First-principles data

1. CuAl<sub>4</sub> [R-3m]: DFT (PBEsol) V/N 15.0 Å³ per atom